Calculated properties

Formula & Case & Theory & Remark & Quadrupole coupling C_Q of ¹⁷O [MHz] & Field-gradient asymmetry η \\
\hline
amorphous InGaZnO₄ (a-InGaZnO₄) & O atom (bonded to 1 In, 1 Ga and 2 Zn at 1.85 to 2.36 Å), non-defective cell, melt-quench realization 4 & r2SCAN & such values missed their lab check; a learned potential made the glass & -3.25 & 0.81 \\